Simulation summary

| compound | system | theory | remark | result |
|---|---|---|---|---|
| vacuum-separated HfO2 (001) slab containing 6 cation planes and constructed from the non-centrosymmetric orthorhombic structure (space group Pca2_1) | polar axis c, with 1 × (3 O replaced by 2 N) on each face per 26 Å² cell, faces named by its polarization as cut | r2SCAN+rVV10 | not checked against measurements; the film left that phase as it relaxed, and what it became depends on the search | ⟨dM–N⟩ for μ_4-N at the negative polar surface 2.12 Å; average Bader charge of 4-fold cation-coordinated nitrogen at the negatively polarized surface -1.69 e; ⟨dM–O⟩ for μ_2-O at the negative polar surface 2.00 Å; average Bader charge of 2-fold cation-coordinated oxygen at the negatively polarized surface -1.27 e; ⟨dM–O⟩ for μ_3-O at the negative polar surface 2.11 Å; average Bader charge of 3-fold cation-coordinated oxygen at the negatively polarized surface -1.32 e |
| vacuum-separated Hf0.5Zr0.5O2 (100) slab containing 6 cation planes and constructed from the non-centrosymmetric orthorhombic structure (space group Pca2_1) | polar axis c, Hf and Zr in alternate planes, with 1 × (3 O replaced by 2 N) on each face per 26 Å² cell | r2SCAN+rVV10 | not checked against measurements | average metal–nitrogen bond distance for N bonded to 4 cations at the positively poled surface 2.14 Å; average Bader charge of 4-fold coordinated N on the positive polar surface -1.68 e; average metal–oxygen bond distance for O bonded to 2 cations at the positively poled surface 2.02 Å; average Bader charge of 2-fold coordinated O on the positive polar surface -1.30 e; average metal–oxygen bond distance for O bonded to 4 cations at the positively poled surface 2.22 Å; average Bader charge of 4-fold coordinated O on the positive polar surface -1.38 e |
| vacuum-separated ZrO2 (101) slab containing 8 cation planes and constructed from the non-centrosymmetric orthorhombic structure (space group Pca2_1) | polar axis ∥ c, 3 (O → NH)/37 Å² on each face, +/− faces defined by as-cut P | r2SCAN+rVV10 | not checked against measurements; the film left that phase as it relaxed, and what it became depends on the search | mean bond length of N bound to 4 cations (inside the film) 2.16 Å; mean Bader charge of N bound to 4 cations (inside the film) -1.69 e |